| formula | space group | system | theory | remark | result |
|---|---|---|---|---|---|
| (10-10)-oriented trigonal Ba<sub>2</sub>NiF<sub>6</sub> surface | P-3m1 | 9.9 Å film | HSE06 | - | VBM depth below vacuum 6.0 eV |
| monoclinic HfGe<sub>3</sub>Si<sub>2</sub>N<sub>8</sub> | C2/m | neutral silicon-on-germanium antisite defect (6-fold site), 28-atom cell | GLLB-SC | - | theoretical largest energy gap near the Fermi level 2.176 eV; theoretical gap between the highest occupied and lowest unoccupied levels 2.176 eV |
| NbFe<sub>4</sub>B<sub>2</sub> | - | (100) surface slab, about 8 Å thick (on the ordered crystal's own axes), with Co for the outermost Fe | r2SCAN | - | electronic density of states near the Fermi level (within about 0.2 eV) 0.653 states/eV per atom; spin polarisation of the electronic states near the Fermi level -16.27 %; maximum local spin moment 2.515 Bohr magnetons |
| Cs2 I6 U1 | Fm$\bar{3}$m, no. 225 | - | r2SCAN | - | maximum local spin moment 2.237 Bohr magnetons |
| BiInO3 | R3c | - | LDA | doubtful: it includes the strain energy of another functional's geometry | formation energy per atom -1.5 eV per atom |
| (100)-oriented orthorhombic HfNiGe surface | Pnma | 9.7 Å film | PBEsol | - | work function Φ 4.6 eV |
| trigonal Ba<sub>3</sub>NbFe<sub>2</sub>O<sub>9</sub> | P-3m1 | neutral iron vacancy defect, 30-atom cell | PBEsol+DMFT | - | largest long-lived d-shell local moment in the paramagnetic state 3.476 Bohr magnetons; largest instantaneous d-electron local moment 3.675 Bohr magnetons |
| SrRh2As2 | P21/c | (001) surface, 12.6 Å film | HSE06 | - | electronic density of states near the Fermi level (within about 0.4 eV) 0.254 states/eV per atom |